Computed values

amorphous SiO2 with 4.1 OH/nm², reaction O-[C4H12NSi]* + MoCp2H2 → O-MoH(C5H5)2* + [C4H12NSi]H (MoCp2H2 = bis(cyclopentadienyl)dihydridomolybdenum) at a full inhibitor layer of bis(dimethylamino)dimethylsilane (bound by SiMe2(NMe2)2 + H* → SiC4H12N* + C2H7N; 2.1 per nm²), 1.45 nm² cell, gas at 10 Pa; transition-state theory on optB88-vdW//r2SCAN+rVV10 (remark: not checked against measurements; from a constrained structure, not a true saddle; one patch of a glass that a learned potential made; the slab has a lower form; with estimated vibrations); log10 of the site-normalised net rate (s⁻¹) at 150 °C, parallel reactions not considered: -34.3; log10 of the site-normalised net rate (s⁻¹) at 250 °C, parallel reactions not considered: -27.8; log10 of the site-normalised net rate (s⁻¹) at 350 °C, parallel reactions not considered: -23.4
amorphous Si3N4 with 4.3 NH2 and 4.3 NH per nm², carrying the product of RuO4 → RuO4* (with new covalent bonds), reaction RuO2(μ-O)2* + H2 → (RuO2(μ-O)2·H2)* (with its H-H bond parted), 1.16 nm² cell, gas at 10 Pa; transition-state theory on HSE06-D3(BJ)//r2SCAN+rVV10 (remark: not checked against measurements; a spin crossing wasn't calculated; its edge-sharing tetrahedra may be unusually reactive; one patch of a glass that a learned potential made; the precursor's own reaction is doubtful; the slab has a lower form); log10 of the site-normalised net rate (s⁻¹) at 150 °C, parallel reactions not considered: -6.6; log10 of the site-normalised net rate (s⁻¹) at 250 °C, parallel reactions not considered: -4.9; log10 of the site-normalised net rate (s⁻¹) at 350 °C, parallel reactions not considered: -3.7; log10 of the site-normalised net rate (s⁻¹) at 450 °C, parallel reactions not considered: -2.9